DFT results

Task: estimate the r²SCAN result for Y2Zr4In3N3 (space group C2/c).
Answer: nearest neighbours (Zr–N) 2.25 Å, nearest neighbours (Y–N) 2.44 Å and nearest neighbours (In–In) 3.07 Å

Task: estimate the r²SCAN result for Sr5Co (space group Pnma).
Answer: volume 47 Å³ per atom

Q: What does r²SCAN give for La4Pd3Au5 (space group Pm)?
A: The plasma frequency is 3.20 eV, the rms Fermi velocity is 4.22 ×10⁵ m/s, the resistivity times mean free path is 21.8 ×10⁻¹⁶ Ω m², the lowest plasma frequency is 2.92 eV, the highest plasma frequency is 3.40 eV and the resistivity times mean free path along best axis is 18.7 ×10⁻¹⁶ Ω m².

Q: What does HSE give for PdSiSe3 (space group C2/m)?
A: The calculated band gap is 1.8 eV.

Task: estimate the r²SCAN result for Ti4Rh5In (space group P4/mmm).
Answer: elastic constant (C11) 260 GPa, elastic constant (C12) 123 GPa, elastic constant (C13) 173 GPa, elastic constant (C33) 231 GPa, elastic constant (C44) 61.6 GPa and elastic constant (C66) 57.1 GPa

Q: What does r2SCAN+rVV10 give for Fr2PaBr6 (space group Fm-3m)?
A: The site moments (Pa) is 0.96 μB.

Q: What does r2SCAN+U give for K3CrF6 (space group Fm-3m)?
A: The mean Bader charge (K) is 0.91 e, the mean Bader charge (Cr) is 2.04 e and the mean Bader charge (F) is -0.79 e.

Task: estimate the r²SCAN result for TiRhPtCu (space group Pmmm).
Answer: interband ε2 (0.5 eV) 15, interband ε2 (0.75 eV) 18, interband ε2 (1 eV) 21, interband ε2 (1.25 eV) 31, interband ε2 (1.5 eV) 41 and interband ε2 (2 eV) 52

Task: estimate the r2SCAN+rVV10 shifted to the HSE06 gap result for BaAg2SiSe2S2 (space group C2).
Answer: refractive index at long wavelengths 2.46, electronic permittivity 6.07, refractive index at 589 nm 2.63, birefringence at long wavelengths 0.181, birefringence at 589 nm 0.222 and onset of direct absorption at 1 per μm 2.84 eV

Q: What does r²SCAN give for MnCrN2 (space group P6_3/mmc)?
A: The interband ε2 (3 eV) is 13 and the interband ε2 (5 eV) is 11.

Q: What does r²SCAN give for AgInMo2O8 (space group P-3m1)?
A: The mean Bader basin volume (Ag) is 18.9 Å³, the mean Bader basin volume (In) is 11.4 Å³, the mean Bader basin volume (Mo) is 11.1 Å³ and the mean Bader basin volume (O) is 16.9 Å³.

Task: estimate the r²SCAN result for Ta2MnCo3 (space group R-3m).
Answer: states at the Fermi level per eV per atom of its element (Ta 5d) 0.77, states at the Fermi level per eV per atom of its element (Mn 3d) 0.50 and states at the Fermi level per eV per atom of its element (Co 3d) 1.27

Q: What does r²SCAN give for ZrTa2Co9 (space group R-3m)?
A: The nearest neighbours (Co–Co) is 2.36 Å, the nearest neighbours (Ta–Co) is 2.74 Å and the nearest neighbours (Zr–Co) is 2.75 Å.

Q: What does HSE give for K3InSi2O7 (space group P6_3/mmc)?
A: The calculated least direct gap is 4.98 eV and the calculated band gap with spin-orbit coupling is 4.98 eV.

Task: estimate the r²SCAN result for La2Co2Cu (space group Immm).
Answer: electrons per atom (filled shells, Cu 3d) 9.7 and band centre from the Fermi level (filled shells, Cu 3d) -3.39 eV

Q: What does r2SCAN+rVV10 give for ZrHSeCl (space group R3m)?
A: The energy above hull is 0.0 meV/atom, the cohesive energy is 4.59 eV/atom and the density is 4.76 g/cm³.

Q: What does r2SCAN+rVV10 give for RuTe8Cl2 (space group C2/c)?
A: The hole mass (at 11° from a) is 0.32 m_e, the hole mass (at 11° from the normal to the ab plane) is 0.82 m_e and the hole mass (along b) is 3.3 m_e.

Q: What does r2SCAN+rVV10 give for (H3O)2SiF6·2H2O (space group P21/c)?
A: The elastic constant (C46) is -1.2 GPa.

Q: What does r2SCAN+U give for Ba3Np2VO9 (space group Cc)?
A: The mean Bader charge (Ba) is 1.58 e, the mean Bader charge (Np) is 2.52 e, the mean Bader charge (V) is 1.97 e and the mean Bader charge (O) is -1.31 e.

Task: estimate the r²SCAN result for Pd9Te4 (space group P2_1/c).
Answer: interband ε2 (0.5 eV) 85, interband ε2 (0.75 eV) 63, interband ε2 (1 eV) 49, interband ε2 (1.25 eV) 39, interband ε2 (1.5 eV) 28 and interband ε2 (2 eV) 16

Q: What does r2SCAN+rVV10 give for NaLiSn2Br6 (space group R3)?
A: The nearest neighbours (Li–Br) is 2.69 Å, the nearest neighbours (Sn–Br) is 2.82 Å and the nearest neighbours (Na–Br) is 2.84 Å.

Task: estimate the r2SCAN+rVV10 result for C16H20CaO12P2 (space group P-1).
Answer: electron effective mass 1.90 electron masses

Q: What does r²SCAN give for Fe2NiRuP2 (space group Pmc2_1)?
A: The site moments (Ni) is 0.13 μB and the site moments (Ru) is 0.09 μB.

Task: estimate the r2SCAN+rVV10 result for Ge3As2P (space group C2/m).
Answer: nearest neighbours (Ge–P) 2.37 Å and nearest neighbours (Ge–As) 2.44 Å

Task: estimate the r²SCAN result for ZrTiPd2Cu2In2 (space group P-4m2).
Answer: shear modulus 40.8 GPa, Young's modulus 112 GPa, Poisson ratio 0.37, density 8.96 g/cm³, hydrostatic bulk modulus 143 GPa and universal anisotropy index 3.0

Task: estimate the r²SCAN result for Mg8Au2Ga (space group Immm).
Answer: reflectance (450 nm) 73 %, reflectance (550 nm) 72 %, reflectance (633 nm) 68 % and reflectance (650 nm) 67 %

Task: estimate the r2SCAN+rVV10 result for C3H9Cl2PPt (space group P2_1/c).
Answer: electrons per atom (filled shells, Pt 5d) 8.7, band centre from the valence band top (filled shells, Pt 5d) -1.79 eV, electrons per atom (filled shells, C 2p) 3.6, band centre from the valence band top (filled shells, C 2p) -4.82 eV, electrons per atom (filled shells, P 3p) 2.7 and electrons per atom (filled shells, H 1s) 0.6

Task: estimate the r²SCAN result for HfTa2Sb (space group Cmcm).
Answer: absorption of a small sphere in water (400 to 700 nm) 13 μm²/μm³ and absorption of a small sphere in water (700 to 1350 nm) 4.9 μm²/μm³

Q: What does r²SCAN give for In3Ga11 (space group Immm)?
A: The width of hyperbolic range is 0.00 eV and the mean interband ε2 from 800 to 2500 nm is 115.

Q: What does r²SCAN give for LiCuPdCl6 (space group P4_2nm)?
A: The electron effective mass is 0.78 electron masses.

Task: estimate the r²SCAN result for GdNi2As2 (space group I4/mmm).
Answer: interband ε2 (3 eV) 10 and interband ε2 (5 eV) 8.1

Task: estimate the r²SCAN result for GdRh4Cd (space group F-43m).
Answer: interband ε2 (3 eV) 12 and interband ε2 (5 eV) 7.9